threefold-coordinated Ga with a dangling bond, bonded to two As and one O, near the interface of Al2O3 on the cation-terminated In0.5Ga0.5As(001) surface, 0.5 Å into the In0.5Ga0.5As from interface 2, the lower cation-terminated (001) face of In0.5Ga0.5As against Al2O3, total charge 0, reaction: Ga-F + H2O → Ga-OH + HF
functional: r²SCAN+rVV10
remark: one path at one site in one model; an end point may not be fully relaxed; more than one step, with one saddle converged; not checked against measurements
energy of the transition state relative to the neutral passivated site alone and H2O in the gas: 0.39 eV